DFT results

TiMoC (space group I-4m2), (100) surface, 8.5 Å film; MACE-MPA-0 (machine-learned potential); surface energy γ: 2.2 J/m2